Simulation summary

monoclinic Hf3C2O (space group C2/m, monoclinic), interstitial boron by r2SCAN meta-GGA → change of the cell's net moment with one B atom added 0.00 μB
triclinic Zr7O8N4 (space group P1, triclinic), interstitial boron by r2SCAN meta-GGA → change of the cell's net moment with one B atom added 0.00 μB